Compound	Case	Functional	Remark	Result
wurtzite GaN co-doped with Mg (16.7% of cation sites) and Sn (16.7% of cation sites)	zero pressure, one Ga<sub>32</sub>Mg<sub>8</sub>Sn<sub>8</sub>N<sub>48</sub> SQS, single-domain state	PBEsol	not checked against measurements	stress-form piezoelectric constant (e33) 1.05 C/m2; stress-form piezoelectric constant (e31) -0.50 C/m2; stress-form piezoelectric constant (e15) -0.34 C/m2; clamped-film piezoelectric coefficient e<sub>31</sub>,f -0.82 C/m2
Mg-doped polar orthorhombic Hf<sub>0.25</sub>Zr<sub>0.75</sub>O<sub>2</sub> (Pca2₁) with Mg on 6.25% of cation sites and charge-compensating vacancies on 3.12% of O sites	at zero stress, single quasirandom Zr<sub>23</sub>Hf<sub>7</sub>Mg<sub>2</sub>O<sub>62</sub> supercell without domain walls, tensor axes: 1 long axis, 3 along P (P = 0 in fluorite)	LDA	not checked against measurements	stress-form piezoelectric constant (e33) -0.82 C/m2; stress-form piezoelectric constant (e31) 0.09 C/m2; stress-form piezoelectric constant (e32) -1.05 C/m2; stress-form piezoelectric constant (e15) 0.13 C/m2; stress-form piezoelectric constant (e24) 0.84 C/m2
Hf<sub>0.25</sub>Zr<sub>0.75</sub>O<sub>2</sub> (Pca2₁) doped with Ti at 3.12% of the cation sublattice	at zero stress, single quasirandom Zr<sub>24</sub>Hf<sub>7</sub>TiO<sub>64</sub> supercell without domain walls, tensor axes: 1 long axis, 3 along P (P = 0 in fluorite)	r2SCAN+rVV10	not checked against measurements	stress-form piezoelectric constant (e33) -1.76 C/m2; stress-form piezoelectric constant (e31) -2.09 C/m2; stress-form piezoelectric constant (e32) -2.03 C/m2; stress-form piezoelectric constant (e15) -0.35 C/m2; stress-form piezoelectric constant (e24) 0.70 C/m2
wurtzite ZnS with Cd on 41.7% of the cation sites	stress-free, one quasi-random Zn28Cd20S48 cell, single domain	LDA	not checked against measurements	stress-form piezoelectric constant (e33) 0.32 C/m2; stress-form piezoelectric constant (e31) -0.21 C/m2; stress-form piezoelectric constant (e15) -0.15 C/m2; clamped-film piezoelectric coefficient e<sub>31</sub>,f -0.34 C/m2
wurtzite ZnS with 41.7% Ca on the cation sublattice	zero pressure, one Zn<sub>28</sub>Ca<sub>20</sub>S<sub>48</sub> SQS, single-domain state	r2SCAN+rVV10	not checked against measurements	stress-form piezoelectric constant (e33) 1.22 C/m2; stress-form piezoelectric constant (e31) -0.24 C/m2; stress-form piezoelectric constant (e15) -0.10 C/m2; clamped-film piezoelectric coefficient e<sub>31</sub>,f -1.03 C/m2
Ga-doped polar orthorhombic ZrO<sub>2</sub> (Pca2₁) with Ga on 12.5% of cation sites and charge-compensating vacancies on 3.12% of O sites	ε<sub>biax</sub> = 0%, (111) film, one Zr<sub>28</sub>Ga<sub>4</sub>O<sub>62</sub> SQS, monodomain, axes: 1 long, 3 along P (P = 0 in fluorite)	PBEsol	not checked against measurements; the polar phase is strongly distorted	stress-form piezoelectric constant (e33) -0.96 C/m2; stress-form piezoelectric constant (e31) 0.19 C/m2; stress-form piezoelectric constant (e32) -2.09 C/m2; stress-form piezoelectric constant (e15) -0.07 C/m2; stress-form piezoelectric constant (e24) 1.06 C/m2
Pr-doped polar orthorhombic Hf<sub>0.5</sub>Zr<sub>0.5</sub>O<sub>2</sub> (Pca2₁) with Pr on 12.5% of cation sites and charge-compensating vacancies on 3.12% of O sites	at zero stress, single quasirandom Hf<sub>14</sub>Zr<sub>14</sub>Pr<sub>4</sub>O<sub>62</sub> supercell without domain walls, tensor axes: 1 long axis, 3 along P (P = 0 in fluorite)	r2SCAN+rVV10	not checked against measurements	stress-form piezoelectric constant (e33) -1.09 C/m2; stress-form piezoelectric constant (e31) -0.50 C/m2; stress-form piezoelectric constant (e32) -1.23 C/m2; stress-form piezoelectric constant (e15) 0.14 C/m2; stress-form piezoelectric constant (e24) 0.70 C/m2
wurtzite ZnS with 50% Mg on the cation sublattice	zero pressure, one Zn<sub>24</sub>Mg<sub>24</sub>S<sub>48</sub> SQS, single-domain state	PBEsol	not checked against measurements	stress-form piezoelectric constant (e33) 0.44 C/m2; stress-form piezoelectric constant (e31) -0.22 C/m2; stress-form piezoelectric constant (e15) -0.17 C/m2; clamped-film piezoelectric coefficient e<sub>31</sub>,f -0.41 C/m2
Lu-doped polar orthorhombic HfO<sub>2</sub> (Pca2₁) with Lu on 6.25% of cation sites and charge-compensating vacancies on 1.56% of O sites	ε<sub>biax</sub> = 0%, (111) film, one Hf<sub>30</sub>Lu<sub>2</sub>O<sub>63</sub> SQS, monodomain, axes: 1 long, 3 along P (P = 0 in fluorite)	r2SCAN+rVV10	not checked against measurements	stress-form piezoelectric constant (e33) -1.22 C/m2; stress-form piezoelectric constant (e31) -1.31 C/m2; stress-form piezoelectric constant (e32) -1.32 C/m2; stress-form piezoelectric constant (e15) -0.18 C/m2; stress-form piezoelectric constant (e24) 0.62 C/m2
6.25 cat% La-doped polar orthorhombic HfO<sub>2</sub> (Pca21) with charge-compensating vacancies on 1.56% of the oxygen sites and dopants sequentially filling neighboring cation layers perpendicular to the c axis	zero stress, Hf<sub>30</sub>La<sub>2</sub>O<sub>63</sub> supercell, single domain, axis 1 ∥ long axis, axis 3 ∥ P (fluorite reference)	r2SCAN+rVV10	not checked against measurements	stress-form piezoelectric constant (e33) -1.53 C/m2; stress-form piezoelectric constant (e31) -1.63 C/m2; stress-form piezoelectric constant (e32) -1.57 C/m2; stress-form piezoelectric constant (e15) -0.25 C/m2; stress-form piezoelectric constant (e24) 0.64 C/m2
wurtzite Zn<sub>0.67</sub>Mg<sub>0.33</sub>O with silicon substituted on 4.17% of cation sites and a compensating cation-vacancy concentration of 4.17% of cation sites	zero pressure, one Zn<sub>28</sub>Mg<sub>16</sub>Si<sub>2</sub>O<sub>48</sub> SQS, single-domain state	r²SCAN	not checked against measurements	stress-form piezoelectric constant (e33) 1.41 C/m2; stress-form piezoelectric constant (e31) -0.53 C/m2; stress-form piezoelectric constant (e15) -0.42 C/m2; clamped-film piezoelectric coefficient e<sub>31</sub>,f -1.29 C/m2
wurtzite ZnO with zirconium substituted on 2.08% of cation sites and a compensating cation-vacancy concentration of 2.08% of cation sites	zero pressure, one Zn<sub>46</sub>ZrO<sub>48</sub> SQS, single-domain state	HSE06	not checked against measurements	stress-form piezoelectric constant (e33) 1.15 C/m2; stress-form piezoelectric constant (e31) -0.57 C/m2; stress-form piezoelectric constant (e15) -0.40 C/m2; clamped-film piezoelectric coefficient e<sub>31</sub>,f -1.14 C/m2
wurtzite ZnO with 8.33% Na on the cation sublattice compensated by V_O on 4.17% of O sites	zero pressure, one Zn<sub>44</sub>Na<sub>4</sub>O<sub>46</sub> SQS, single-domain state	r²SCAN	not checked against measurements	stress-form piezoelectric constant (e33) 1.14 C/m2; stress-form piezoelectric constant (e31) -0.54 C/m2; stress-form piezoelectric constant (e15) -0.45 C/m2; clamped-film piezoelectric coefficient e<sub>31</sub>,f -1.11 C/m2
polar orthorhombic (Pca21) Hf0.75Zr0.25O2 with Ba on 6.25% of the cation sites and compensating vacancies on 3.12% of the O sites	stress-free, one quasi-random Hf23Zr7Ba2O62 cell, single domain, axis 1 the long one and 3 along the polarization as counted from fluorite	PBEsol	not checked against measurements	stress-form piezoelectric constant (e33) -1.48 C/m2; stress-form piezoelectric constant (e31) -1.50 C/m2; stress-form piezoelectric constant (e32) -1.82 C/m2; stress-form piezoelectric constant (e15) -0.31 C/m2; stress-form piezoelectric constant (e24) 0.51 C/m2
polar orthorhombic (Pca21) HfO<sub>2</sub> with Y on 6.25% of the cation sites and V on 6.25% of the cation sites	at zero stress, single quasirandom Hf<sub>28</sub>Y<sub>2</sub>V<sub>2</sub>O<sub>64</sub> supercell without domain walls, tensor axes: 1 long axis, 3 along P (P = 0 in fluorite)	HSE06	not checked against measurements; functionals disagree widely	stress-form piezoelectric constant (e33) -1.82 C/m2
wurtzite ZnO co-doped with Li (16.7% of cation sites) and Ga (16.7% of cation sites)	zero pressure, one Zn<sub>32</sub>Li<sub>8</sub>Ga<sub>8</sub>O<sub>48</sub> SQS, single-domain state	r²SCAN	not checked against measurements	stress-form piezoelectric constant (e33) 1.24 C/m2; stress-form piezoelectric constant (e31) -0.55 C/m2; stress-form piezoelectric constant (e15) -0.47 C/m2; clamped-film piezoelectric coefficient e<sub>31</sub>,f -1.14 C/m2